{"formula": "clean Al(111)", "case": "F atom (bonded to W; F-W 1.87 Å) of intact adsorbed WF6, coverage 0.91 per nm²", "xc": "RPBE ΔSCF on r2SCAN+rVV10 geometries", "remark": "not checked against measurements; partly dissociated, with a bond stretched by over 18%; at best metastable, as a reacted form is lower", "core-level F 1s binding-energy shift (relative to F bonded to W in gaseous WF6, after adding the adsorbate-free surface's work function) [eV]": -5.07}
{"formula": "hydroxylated monoclinic HfO2(-111) surface (2.3 terminal OH/nm², 2.3 bridging OH/nm²)", "case": "F atom (bonded to 2 Hf of the surface) of reacted ClF3 (split into ClF2 (on Hf) and F (on Hf)), coverage 0.76 per nm²", "xc": "r2SCAN ΔSCF on r2SCAN+rVV10 geometries", "remark": "not checked against measurements; other products may be lower", "core-level F 1s binding-energy shift (relative to F bonded to Cl in gaseous ClF3, a mean over 3 such atoms) [eV]": -3.29, "initial-state part of the F 1s shift (relative to F bonded to Cl in gaseous ClF3, a mean over 3 such atoms) [eV]": -2.04, "final-state (screening) part of the F 1s shift (relative to F bonded to Cl in gaseous ClF3, a mean over 3 such atoms) [eV]": -1.25}
{"formula": "α-Al2O3 (0001) (hydroxylated, bridging OH: 15.3 nm⁻²)", "case": "F atom (in F4W; bonded to W; one of 4 alike) of the adsorbed product of the step O-H* + O-WF5* → (O)2WF4* + HF (earlier: WF6 binds at O-H and loses F as HF), coverage 0.73 per nm²", "xc": "HSE06 ΔSCF on r2SCAN+rVV10 geometries", "remark": "not checked against measurements; the product may have lower forms", "core-level F 1s binding-energy shift (relative to F bonded to W in gaseous WF6) [eV]": -4.60}
{"formula": "Ge(100)-(2×1), with one H on each dimer atom", "case": "F atom (bonded to Ge of the surface; accepting an H bond from F) of reacted F2 (split into HF (with H from the slab, with no bond to the surface) and F (on Ge)), coverage 0.78 per nm²", "xc": "HSE06 ΔSCF on r2SCAN+rVV10 geometries", "remark": "not checked against measurements; other products may be lower", "core-level F 1s binding-energy shift (relative to F bonded to F in gaseous F2) [eV]": -7.44}
{"formula": "fluorite calcium fluoride", "case": "fluorine self-interstitial adjacent to yttrium substituting for calcium, charge 0, atom: F with 1 Y at 2.37 Å, 8 F at 2.41 to 2.57 Å and 5 Ca at 2.64 to 2.82 Å, part of the defect", "xc": "PBEsol ΔSCF on r2SCAN geometries", "remark": "such values missed their lab check, which had only other elements", "core-level F 1s binding-energy shift (relative to the perfect crystal) [eV]": -1.31}
{"formula": "bare NiAl(110)", "case": "F atom (bonded to Al of the surface; one of 2 alike) of reacted ClF3 (split into Cl (on Al and Ni) and 3 × F (on Al)), coverage 1.08 per nm²", "xc": "r2SCAN ΔSCF on r2SCAN+rVV10 geometries", "remark": "not checked against measurements; other products may be lower", "core-level F 1s binding-energy shift (relative to F bonded to Cl in gaseous ClF3, a mean over 3 such atoms, after adding the adsorbate-free surface's work function) [eV]": -5.06, "initial-state part of the F 1s shift (relative to F bonded to Cl in gaseous ClF3, a mean over 3 such atoms, after adding the adsorbate-free surface's work function) [eV]": -2.96, "final-state (screening) part of the F 1s shift (relative to F bonded to Cl in gaseous ClF3, a mean over 3 such atoms, after adding the adsorbate-free surface's work function) [eV]": -2.10}
{"formula": "bare Pnma-NiSi(010) (shortest cell edge along b)", "case": "F atom (in F4Ta; bonded to Ta; one of 3 alike) of reacted TaF5 (split into F4Ta (on Si) and F (on Si)), coverage 0.89 per nm²", "xc": "PBEsol ΔSCF on r2SCAN+rVV10 geometries", "remark": "not checked against measurements; the thin slab distorts; the surface is metastable, as it has a lower form; other products may be lower", "core-level F 1s binding-energy shift (relative to F bonded to Ta in gaseous TaF5, a mean over 5 such atoms, after adding the adsorbate-free surface's work function) [eV]": -3.19}
{"formula": "α-cristobalite SiO2(101) with 4.9 F per nm²", "case": "F atom (in CF2; bonded to C; one of 2 alike) of reacted CF2 (turned into CF3 (with F from the slab, on Si)), coverage 0.61 per nm²", "xc": "HSE06 ΔSCF on r2SCAN+rVV10 geometries", "remark": "not checked against measurements; other products may be lower", "core-level F 1s binding-energy shift (relative to F bonded to C in gaseous CF2) [eV]": -1.77}